DFT results

According to HISS, B on Si's site next to Pt on Si's site in diamond cubic Si in Fd-3m (net spin 0 μB at charge +1 and 1 μB at charge 0) (remark: from an extrapolated curve; such barriers missed their lab check, and real ones can be far lower) has a classical barrier to electron trapping by the defect in charge state +1, from configuration-coordinate curves of 1.82 eV.
At the DD-r²SCAN level, a substitutional C impurity at the O site (C_O) in ordered Hf₀.₅Zr₀.₅O₂ in Pc (on the O sublattice with 1 Hf and 2 Zr neighbours, average bond length 2.11 Å, total magnetization 0 μB for q = 0 and 1 μB for q = -1, in a metastable structure at q = -1) (remark: one charge is never the lowest (negative U); a lower electronic state was found; one vibration describes it poorly; from an extrapolated curve; such barriers missed their lab check, and real ones can be far lower) shows a classical barrier to electron trapping by the defect in charge state 0, from configuration-coordinate curves of 0.02 eV.
According to DFT-HSE06, Ag on Zn's site next to a vacancy of Zn in wurtzite ZnO in P63mc (net spin 2 μB at charge +1 and 1 μB at charge 0) (remark: the spin is unsure; the carrier changes its orbital on the way; such barriers missed their lab check, and real ones can be far lower) has a classical barrier to hole trapping by the defect in charge state 0, from configuration-coordinate curves of 0.08 eV.
According to DD-r²SCAN, a defect pair of a substitutional Ti impurity at the Hf site and a vacant O site (Ti_Hf–Va_O) in baddeleyite-type HfO₂ (O site with Hf coordination number 3 and average bond distance 2.08 Å, supercell moment 1 μB for charge +1, 2 μB for charge 0) (remark: a real capture probably passes through an excited state; such barriers missed their lab check, and real ones can be far lower) has a classical barrier to electron trapping by the defect in charge state +1, from configuration-coordinate curves of 0.23 eV and an electron capture barrier from Marcus theory (initial charge state +1) of 0.18 eV.
According to HISS, a defect pair of a substitutional In impurity at the Ga site and a H interstitial defect (In_Ga–Hᵢ) in hexagonal GaN (spin state with total moment 1 μB for defect charge 0 and 0 μB for defect charge -1, metastable form of the defect at charge 0) (remark: one charge is never the lowest (negative U); the pair isn't bound at some charges; such barriers missed their lab check, and real ones can be far lower) has a classical barrier to electron trapping by the defect in charge state 0, from configuration-coordinate curves of 0.08 eV, an electron capture barrier from Marcus theory (initial charge state 0) of 0.14 eV, a classical barrier to hole trapping by the defect in charge state -1, from configuration-coordinate curves of 1.07 eV and a nonradiative hole capture barrier in the Marcus approximation, charge state -1 before capture of 0.39 eV.
According to DD-r²SCAN, the Al self-interstitial (Alᵢ) in wurtzite AlN in P6₃mc (spin state with total moment 1 μB for defect charge 0 and 0 μB for defect charge -1, metastable form of the defect at charge 0) (remark: such barriers missed their lab check, and real ones can be far lower) has a classical barrier to electron trapping by the defect in charge state 0, from configuration-coordinate curves of 0.00 eV and an electron capture barrier from Marcus theory (initial charge state 0) of 0.00 eV.
At the DFT-HSE06 level, a substitutional Ti impurity at the W site (Ti_W) in tungstenite (WS₂) in P6₃/mmc (total magnetic moment 0 μB for q = 0 and 1 μB for q = -1) (remark: from an extrapolated curve; such barriers missed their lab check, and real ones can be far lower) shows a classical barrier to hole trapping by the defect in charge state -1, from configuration-coordinate curves of 0.88 eV.
According to DFT-r2SCAN, a defect pair of a substitutional P impurity at the C site and a substitutional P impurity at the Si site (P_C–P_Si) in 4H-SiC (C_h–Si_k site pair, total magnetization 1 μ_B (q = +1) and 0 μ_B (q = 0)) (remark: one charge is never the lowest (negative U); such barriers missed their lab check, and real ones can be far lower) has a classical barrier to electron trapping by the defect in charge state +1, from configuration-coordinate curves of 0.00 eV, an electron capture barrier from Marcus theory (initial charge state +1) of 0.01 eV and a nonradiative hole capture barrier in the Marcus approximation, charge state 0 before capture of 0.83 eV.
According to DD-r²SCAN, a substitutional Os impurity at the Cd site (Os_Cd) in zinc-blende CdTe (total magnetic moment 2 μB for q = 0 and 3 μB for q = -1) (remark: the spin is unsure; a lower electronic state was found; from an extrapolated curve; such barriers missed their lab check, and real ones can be far lower) has a classical barrier to hole trapping by the defect in charge state -1, from configuration-coordinate curves of 2.01 eV.
According to HISS, a substitutional Au impurity at the Ti site (Au_Ti) in antiferrodistortive SrTiO₃ (total magnetic moment 1 μB for q = -2 and 0 μB for q = -3) (remark: one charge is never the lowest (negative U); one vibration describes it poorly; depends on the cell's size; may include a distortion of the host itself; such barriers missed their lab check, and real ones can be far lower) has a classical barrier to electron trapping by the defect in charge state -2, from configuration-coordinate curves of 0.36 eV, an electron capture barrier from Marcus theory (initial charge state -2) of 0.06 eV, a classical barrier to hole trapping by the defect in charge state -3, from configuration-coordinate curves of 0.62 eV and a nonradiative hole capture barrier in the Marcus approximation, charge state -3 before capture of 0.14 eV.
According to DD-r²SCAN, C on O's site next to F on O's site in α-quartz SiO2 in P3221 (net spin 1 μB at charge 0 and 0 μB at charge -1) (remark: such barriers missed their lab check, and real ones can be far lower) has a classical barrier to electron trapping by the defect in charge state 0, from configuration-coordinate curves of 1.81 eV and an electron capture barrier from Marcus theory (initial charge state 0) of 1.80 eV.
At the DFT-HSE06 level, a substitutional Ag impurity at the Al site (Ag_Al) in α-Al₂O₃ in R-3c (total magnetic moment 2 μB for q = 0 and 1 μB for q = -1) (remark: the carrier changes its orbital on the way; such barriers missed their lab check, and real ones can be far lower) shows a classical barrier to hole trapping by the defect in charge state -1, from configuration-coordinate curves of 0.86 eV and a nonradiative hole capture barrier in the Marcus approximation, charge state -1 before capture of 0.65 eV.
According to DFT-r2SCAN, a substitutional N impurity at the O site (N_O) in rhombohedral LaAlO₃ in R-3c (total magnetic moment 1 μB for q = 0 and 0 μB for q = -1) (remark: such barriers missed their lab check, and real ones can be far lower) has a classical barrier to electron trapping by the defect in charge state 0, from configuration-coordinate curves of 1.10 eV, an electron capture barrier from Marcus theory (initial charge state 0) of 1.26 eV and a nonradiative hole capture barrier in the Marcus approximation, charge state -1 before capture of 0.03 eV.
At the HISS level, a vacant O site (Va_O) in zircon (ZrSiO₄) (total magnetic moment 0 μB for q = 0 and 1 μB for q = -1) (remark: such barriers missed their lab check, and real ones can be far lower) shows a classical barrier to electron trapping by the defect in charge state 0, from configuration-coordinate curves of 0.00 eV and an electron capture barrier from Marcus theory (initial charge state 0) of 0.00 eV.
According to HISS, a substitutional vanadium impurity at the Y site in cubic Y₂O₃ in Ia-3 (Y site with O coordination number 6 and average bond distance 2.28 Å, supercell moment 1 μB for charge +3, 0 μB for charge +2) (remark: the host also self-traps holes; such barriers missed their lab check, and real ones can be far lower) has a classical barrier to hole trapping by the defect in charge state +2, from configuration-coordinate curves of 0.07 eV and a nonradiative hole capture barrier in the Marcus approximation, charge state +2 before capture of 0.07 eV.
According to DD-r²SCAN, Re on Ga's site in zinc-blende GaP in F-43m (net spin 0 μB at charge 0 and 1 μB at charge -1) (remark: from an extrapolated curve; such barriers missed their lab check, and real ones can be far lower) has a classical barrier to electron trapping by the defect in charge state 0, from configuration-coordinate curves of 0.24 eV.
At the HISS level, a defect pair of a substitutional Be impurity at the Ga site and a vacant O site (Be_Ga–Va_O) in β-Ga₂O₃ (Ga site with 4 O neighbours at a mean 1.84 Å and O site with 3 Ga neighbours at a mean 1.91 Å, magnetic moment 1 μ_B at q = 0 and 0 μ_B at q = -1, metastable configuration at q = -1) (remark: one charge is never the lowest (negative U); such barriers missed their lab check, and real ones can be far lower) shows a classical barrier to electron trapping by the defect in charge state 0, from configuration-coordinate curves of 0.11 eV.
At the DD-r²SCAN level, Ga on Zn's site next to a vacancy of Zn in InGaZnO4 in P2/m (with its cations ordered, net spin 1 μB at charge +2 and 0 μB at charge +1) (remark: one charge is never the lowest (negative U); from an extrapolated curve; such barriers missed their lab check, and real ones can be far lower) shows a classical barrier to hole trapping by the defect in charge state +1, from configuration-coordinate curves of 0.01 eV.
According to DFT-HSE06, Al on Sc's site in cubic Sc2O3 in Ia-3 (on the Sc site with 6 O neighbours at a mean 2.12 Å, net spin 0 μB at charge 0 and 1 μB at charge -1) (remark: from an extrapolated curve; such barriers missed their lab check, and real ones can be far lower) has a classical barrier to electron trapping by the defect in charge state 0, from configuration-coordinate curves of 0.24 eV and an electron capture barrier from Marcus theory (initial charge state 0) of 0.25 eV.
At the DFT-HSE06 level, Cu on Ti's site in rutile TiO2 in P42/mnm (net spin 4 μB at charge +1 and 3 μB at charge 0) (remark: the same atoms are lower as another defect; depends on the cell's size; the host also self-traps holes; from an extrapolated curve; such barriers missed their lab check, and real ones can be far lower) shows a classical barrier to hole trapping by the defect in charge state 0, from configuration-coordinate curves of 0.14 eV and a nonradiative hole capture barrier in the Marcus approximation, charge state 0 before capture of 0.12 eV.
At the HISS level, a defect pair of a Ga substitutional and an In substitutional (Ga_Ge–In_Ge) in α-Ge (total magnetic moment 0 μB for q = 0 and 1 μB for q = -1) (remark: the pair isn't bound at some charges; from an extrapolated curve; such barriers missed their lab check, and real ones can be far lower) shows a classical barrier to electron trapping by the defect in charge state 0, from configuration-coordinate curves of 0.27 eV and a classical barrier to hole trapping by the defect in charge state -1, from configuration-coordinate curves of 0.03 eV.
According to DFT-HSE06, an Al antisite on the As site (Al_As) in zinc-blende AlAs in F-43m (total magnetic moment 1 μB for q = -1 and 0 μB for q = -2) (remark: the carrier changes its orbital on the way; from an extrapolated curve; such barriers missed their lab check, and real ones can be far lower) has a classical barrier to hole trapping by the defect in charge state -2, from configuration-coordinate curves of 1.42 eV.
At the DD-r²SCAN level, Mg on In's site next to a vacancy of In in bixbyite In2O3 in Ia-3 (on the In site with 6 O neighbours at a mean 2.18 Å and the In site with 6 O neighbours at a mean 2.19 Å, net spin 2 μB at charge 0 and 1 μB at charge -1) (remark: the carrier changes its orbital on the way; one vibration describes it poorly; from an extrapolated curve; such barriers missed their lab check, and real ones can be far lower) shows a classical barrier to electron trapping by the defect in charge state 0, from configuration-coordinate curves of 0.03 eV and an electron capture barrier from Marcus theory (initial charge state 0) of 0.01 eV.
At the DFT-r2SCAN level, B on Si's site next to O on N's site in beta-Si3N4 in P63/m (on the N site with 3 Si neighbours at a mean 1.73 Å, net spin 0 μB at charge 0 and 1 μB at charge -1) (remark: one charge is never the lowest (negative U); such barriers missed their lab check, and real ones can be far lower) shows a classical barrier to electron trapping by the defect in charge state 0, from configuration-coordinate curves of 0.20 eV and a classical barrier to hole trapping by the defect in charge state -1, from configuration-coordinate curves of 2.00 eV.